DFT results

## NbPt (Amm2), +1% uniaxial strain along [001], other dimensions held
DFT (PBEsol) results
lowest zone-center optical phonon frequency (negative if imaginary): 70.04 cm-1

## Ba3AlO (Pm-3m)
DFT-LDA results
lowest zone-center optical phonon frequency (negative if imaginary): 26.73 cm-1

## body-centered cubic F6S, at 8 GPa
HSE06+D3 results
lowest zone-center optical phonon frequency (negative if imaginary): -100.5 cm-1

## Ag5Cu (Pmmm)
DFT (PBEsol) results
lowest zone-center optical phonon frequency (negative if imaginary): 51.38 cm-1
electron-phonon coupling parameter: 0.142
average distance an electron travels between collisions at 300 K: 42.20 nm

## Ag2Bi2O2SSe (P4mm)
SevenNet-0+D3(BJ) (machine-learned potential) results
lowest zone-center optical phonon frequency (negative if imaginary): 35.95 cm-1

## Ge8Pb3Si5 (R3m)
DFT (PBEsol) results
lowest zone-center optical phonon frequency (negative if imaginary): 20.81 cm-1

## Cu2O6SiSn (Pmm2)
HSE06+D3(BJ) results
remark: not the ground state
lowest zone-center optical phonon frequency (negative if imaginary): 33.35 cm-1

## Ag3PS4 (Pmn21)
CHGNet 0.3.0 (machine-learned potential) results
lowest zone-center optical phonon frequency (negative if imaginary): 15.27 cm-1

## LaOF (F-43m)
optB88-vdW results
lowest zone-center optical phonon frequency (negative if imaginary): 249.8 cm-1

## CuMg2O4Zn (Pmm2)
r2SCAN+rVV10 results
lowest zone-center optical phonon frequency (negative if imaginary): -33.24 cm-1

## Ca2HgCuP2 (P-6m2)
r2SCAN meta-GGA results
lowest zone-center optical phonon frequency (negative if imaginary): -143.6 cm-1

## CuSr2 (Pnnm), on the lattice of Sr2Au
r2SCAN meta-GGA results
lowest zone-center optical phonon frequency (negative if imaginary): 31.75 cm-1

## MgSrZn3 (I-4m2)
DFT (PBEsol) results
lowest zone-center optical phonon frequency (negative if imaginary): 99.20 cm-1
basal-plane resistivity due to electron-phonon scattering at 300 K: 12.53 μΩ-cm
phonon-limited electrical resistivity ρ_c at 300 K: 14.32 μΩ-cm
electron-phonon coupling parameter: 0.437
average distance an electron travels between collisions at 300 K: 8.045 nm

## Pt2RhTa3 (P4/mmm)
PET-OMat-S (machine-learned potential) results
lowest zone-center optical phonon frequency (negative if imaginary): 68.42 cm-1

## Cd4S3Te2Zn (R3m)
Stillinger-Weber (force field) results
lowest zone-center optical phonon frequency (negative if imaginary): 37.62 cm-1

## Cl6Cs2IrNa (Fm-3m), -0.8% uniaxial strain along [110]
DFT (PBEsol) results
lowest zone-center optical phonon frequency (negative if imaginary): 47.00 cm-1
mean clamped-ion dielectric constant: 3.352
long-wavelength index of refraction (isotropic average): 1.831